[DFT (PBEsol)] tetragonal Ca2ZnO2Cl2 in I4/mmm, #139: density ρ = 3.671 g/cm^3, average distance from each atom to its closest neighbor = 2.314 Å, cell length a = 3.950 Å, cell length c = 14.40 Å, avg. NN distance at the Zn site (4 neighbors) = 1.975 Å